First-principles data

| Crystal | Symmetry | Method | Remark | Result |
|---|---|---|---|---|
| Y2CuS4 | P21/c | r2SCAN shifted to the HSE06 gap | - | optical absorption edge at 1 μm⁻¹ (direct transitions only) 2.76 eV; computed blueshift of the absorption onset from the bandgap 0.07 eV; optical absorption edge at 10 μm⁻¹ (direct transitions only) 3.04 eV; direct absorption coefficient at 589 nm 0.00 per μm; ideal solar cell efficiency η (thickness L = 0.5 μm, direct absorption) 7.4 % |
| SrIrZn | Imma | DFT-r2SCAN | - | average net Bader charge per Sr atom 1.27 e; average net Bader charge per Ir atom -1.24 e; average net Bader charge per Zn atom -0.03 e |
| InNbF6 | R-3m | DFT-r2SCAN | - | volume 17.3 Å³/atom |
| hexagonal Ta3VS6 | P6_322 | DFT-r2SCAN | metallic, and in good metals electrons carry most of the heat | ratio of bulk modulus to shear modulus 1.28; longitudinal wave speed cL 5.30 km/s; transverse elastic wave velocity vt 3.28 km/s; average sound velocity 3.61 km/s; Debye temperature 413 K; minimum phonon thermal conductivity 0.97 W/(m·K) |
| tetragonal Ba2Nb5O9 | P4/mmm | DFT-r2SCAN | - | interband ε2 at 3 eV 7.0; interband ε2 at 5 eV 5.3 |
| tetragonal ScMo2B2 | P4/mbm | DFT-r2SCAN | - | PDOS(EF) of scandium 3d orbitals per eV per atom of Sc 0.27; PDOS(EF) of molybdenum 4d orbitals per eV per atom of Mo 0.53; PDOS(EF) of boron 2p orbitals per eV per atom of B 0.091 |
| monoclinic ordered Zr0.5Ti0.5S2 | P2/m | r2SCAN+rVV10 | - | electron effective mass 0.78 m_0 |
| tetragonal Ca3Pd12Bi | P4/mmm | DFT-r2SCAN | - | heat of formation -0.46 eV atom⁻¹ |
| hexagonal Ga3Bi | P6_3/mmc | DFT-r2SCAN | - | number of 4s electrons per gallium atom in filled states 1.3; occupied Ga 4s band centre relative to EF -5.44 eV; number of 4p electrons per gallium atom in filled states 1.8; number of 6s electrons per bismuth atom in filled states 1.7; occupied Bi 6s band centre relative to EF -10.58 eV; number of 6p electrons per bismuth atom in filled states 2.9 |
| orthorhombic CuCoPtS4 | Imma | DFT-r2SCAN | - | number of 3d electrons per copper atom in filled states 9.7; occupied Cu 3d band center relative to the valence band maximum -2.25 eV; number of 3d electrons per cobalt atom in filled states 7.6; occupied Co 3d band center relative to the valence band maximum -1.92 eV; number of 5d electrons per platinum atom in filled states 8.2; occupied Pt 5d band center relative to the valence band maximum -4.47 eV |
| Ta5RhIr4 | P4/mmm | DFT-r2SCAN | - | plasma energy 7.11 eV; r.m.s. Fermi speed 6.69 ×10⁵ m/s; ρ·λ 6.90 ×10⁻¹⁶ Ω m²; minimum unscreened plasma frequency 6.37 eV; plasma frequency along the direction where it is highest 7.46 eV; ρλ along the most favorable axis 6.12 ×10⁻¹⁶ Ω m² |
| tetragonal Li3NiOF3 | P4/mmm | r2SCAN+U | - | electron DOS mass mde 8.7 m_0; conduction band effective density of states Nc at 300 K 6.5e+20 per cm³; gap to the next-higher conduction band in the same spin channel 0.26 eV; hole mass 0.86 m_0; valence band DOS mass 2.1 m_0; Nv at 300 K 7.5e+19 per cm³ |
| monoclinic Ba5PdO | C2/c | DFT-r2SCAN | - | principal component of the electric field gradient at the oxygen site 0.53 ×10²¹ V/m²; ηQ(O) 0.61; abs(CQ) for O 0.329 MHz; highest zero-field quadrupole resonance frequency of the O nuclei 0.093 MHz |
| hexagonal La3Ir2CuIn3 | P-62m | DFT-r2SCAN | - | volume 23.1 Å³/atom |
| trigonal La3Co2ScO9 | P-3m1 | r2SCAN+U | - | average QTAIM atomic volume of La 17.5 Å^3; average QTAIM atomic volume of Co 6.7 Å^3; average QTAIM atomic volume of Sc 7.4 Å^3; average QTAIM atomic volume of O 11.1 Å^3 |
| Cs2SrCaBr6 | Fm-3m | DFT-HSE06 | - | computed minimum direct band gap 5.56 eV; computed SOC-corrected band gap 5.46 eV |
| monoclinic Rb3LaBi2S6 | C2/m | r2SCAN + spin-orbit coupling | - | r2SCAN band gap with spin-orbit coupling 1.98 eV |
| hexagonal Ti5Ge | P-62m | DFT-r2SCAN | - | computed bandgap 0.00 eV |
| cubic Rb2PaAt6 | Fm-3m | r2SCAN+rVV10 | - | net magnetization 0.00 Bohr magnetons per atom |
| monoclinic ordered NiGe0.75Si0.25 | Pm | DFT-r2SCAN | - | PDOS(EF) of nickel 3d orbitals per eV per atom of Ni 0.28; PDOS(EF) of germanium 4s orbitals per eV per atom of Ge 0.054; PDOS(EF) of germanium 4p orbitals per eV per atom of Ge 0.18; PDOS(EF) of silicon 3p orbitals per eV per atom of Si 0.18 |
| tetragonal LaRuGa | P4/nmm | DFT-r2SCAN | - | PDOS(EF) of lanthanum 5d orbitals per eV per atom of La 0.49; PDOS(EF) of lanthanum 4f orbitals per eV per atom of La 0.047; PDOS(EF) of ruthenium 4d orbitals per eV per atom of Ru 0.21; PDOS(EF) of gallium 4s orbitals per eV per atom of Ga 0.012; PDOS(EF) of gallium 4p orbitals per eV per atom of Ga 0.22 |
| monoclinic C10H15N5O4 | P2_1 | r2SCAN+rVV10 shifted to the HSE06 gap | - | refractive index at 589 nm in a direction 42° from the a axis 1.56; refractive index along the b axis at 589 nm 1.80; refractive index at 35° from [001] at a wavelength of 589 nm 1.91 |
| monoclinic K2NaPuBr6 | P2_1/c | r2SCAN+rVV10 | - | density ρ 4.18 g/cm^3 |
| triclinic MgGe4V2O12 | P1 | r2SCAN+U shifted to the HSE06 gap | - | refractive index at 589 nm in a direction 15° from the a axis 1.83; refractive index at 21° from [001] at a wavelength of 589 nm 1.85; refractive index at 589 nm in a direction 16° from the b axis 1.87 |